Calculated properties

1. aqueous species CeBr(H₂O)₈²⁺, tricapped trigonal prismatic, doublet: ωB97M-V/SMD//B3LYP-D4 with no outer waters highest occupied MO energy -9.317 eV, E(LUMO) (may correspond to a diffuse state) 0.196 eV, continuum solvation free energy ΔG_solv -966.9 kJ/mol, dipole moment about the center of mass 19.15 D
2. gas-phase dissociative ionization e⁻ + Si(CH2tBu)(OMe)3 → Si(OMe)3⁺ + CH2tBu + 2 e⁻: B2GP-PLYP-D3(BJ)//ωB97X-D3(BJ) (remark: not checked against measurements) thermochemical threshold Eth(0 K) 9.93 eV
3. elementary step Co(CO)₃(NO)* + O* → Co(CO)₂(NO)* + CO₂* on Co(0001): RPBE//rev-vdW-DF2 (remark: a ligand is bound by another atom than usual; only an estimate, as no saddle converged) Ea relative to separately adsorbed reactants 1.34 eV
4. clean (0001)-oriented β-Si₃N₄ surface, etch step *Si + *NH2 + HF(g) → *Si-F + NH3(g) (HF turning NH2 into NH3; once the site has reacted with 2 HF), cell area 1.50 nm²: HSE06-D3(BJ)//r²SCAN+rVV10 (remark: not checked against measurements; the surface is metastable, as it has a lower form) adsorption energy of the pre-reaction complex (negative if exothermic) -0.68 eV
5. interstitial hydrogen in amorphous indium gallium zinc oxide (In:Ga:Zn = 2:1:2): HISS (remark: a learned potential made the glass; not checked against measurements; some of its traps are shallow in r2SCAN, and may ionise in a larger cell) sample-to-sample standard deviation of the ε(+1/-1) charge transition level, each charge state at its most stable site 0.07 eV
6. bare monoclinic ZrO2(-111), Cl atom (bonded to 2 Zr of the surface) of reacted SiHCl3 (split into Cl2HSi (on O and Zr) and Cl (on Zr)), coverage 0.75 per nm²: r²SCAN+rVV10 (remark: other products may be lower) d_min(Cl_ads–Zr_surf) 2.64 Å, maximum Cl–Zr bond distance to the substrate 2.95 Å, Δz above the uppermost heavy atom of the adsorbate-free surface 0.9 Å
7. bare TiN(100), full inhibitor layer of butanal (bound by butanal → C4H7O* + ½ H2), 1.78 nm² cell, 5.6 molecules per nm²: optB88-vdW//r²SCAN+rVV10 (remark: r2SCAN+rVV10 missed its lab check on layers' densities and losses) mean energy of reaction per molecule -1.36 eV, reaction energy for reinstating the most weakly bound molecule in the layer -1.04 eV
8. outward diffusion of B at the stepped Mo(321) surface, 1.8 B atoms/nm², from its most stable site 2.15 to 4.3 Å deep to that up to 2.15 Å deep: RPBE + harmonic transition-state theory on rescaled rev-vdW-DF2 geometries and vibrations (remark: not checked against measurements) log₁₀[k(200 °C)/s⁻¹] 0.1, log₁₀[k(300 °C)/s⁻¹] 2.3, log₁₀[k(400 °C)/s⁻¹] 4.0
9. gaseous BOI, name: iodooxoboron: ωB97M-V//ωB97X-D3(BJ) positive-ion energy change on relaxing from the neutral's geometry -0.01 eV
10. rutile SnO2 (P42/mnm), W on Sn's site, net spin 0 μB at charge +2 and 1 μB at charge +1: HISS (remark: this method missed its lab check) (2+/+) thermodynamic transition level above the valence band edge 2.45 eV, (2+/+) thermodynamic transition level below the conduction band edge 1.60 eV
11. shorted MIM structure with iridium-terminated IrAl(001) plates and a (001)-oriented P4mm PbTiO₃ insulator, 16 cation planes thick, ending in TiO2 below and PbO above, CsCl-type IrAl strained to fit the film, abrupt single-domain model, at the bottom electrode: LDA on r²SCAN+rVV10 geometries (remark: the same calculation in r2SCAN+rVV10 missed its lab check; the electrode is strained by up to 8.3%; carriers spilled into the film in r2SCAN+rVV10, so barriers and fields reflect a pinned band edge, not the interface; includes any change in the interface's bonding) ΔφBn on switching P from pointing toward the electrode to pointing away from it 0.81 eV
12. single palladium atom on free-standing monolayer 1H-MoS₂ with O in place of both S atoms of one column, relaxed adsorption geometry: r²SCAN+rVV10 (remark: this method missed its lab check) atom–sheet distance, measured from the sheet's mid-plane 2.86 Å